Simulation summary

With rev-vdW-DF2, we obtain for MoOF<sub>3</sub>/Mo(321) a shortest Mo_ads–Mo_surf distance of 2.54 Å, a smallest bond length between F of the adsorbate and Mo of the surface of 2.09 Å, a smallest bond length between O of the adsorbate and Mo of the surface of 2.05 Å, a longest intra-adsorbate Mo-F bond length of 2.15 Å and a d_Mo–O of the adsorbed species of 2.08 Å.
With rev-vdW-DF2, we obtain for Mo(N(CH3)2)3 adsorbed on Mo/N-terminated β-Mo2N(001) a shortest Mo_ads–Mo_surf distance of 2.32 Å, a smallest bond length between N of the adsorbate and Mo of the surface of 2.19 Å, a longest intra-adsorbate Mo-N bond length of 2.15 Å and a longest intra-adsorbate C-N bond length of 1.48 Å.
With rev-vdW-DF2, we obtain for MoF<sub>2</sub>* on Si-terminated Mo<sub>3</sub>Si(110) a shortest Mo_ads–Mo_surf distance of 2.50 Å, a smallest bond length between Mo of the adsorbate and Si of the surface of 2.51 Å and a d_Mo–F of the adsorbed species of 1.90 Å.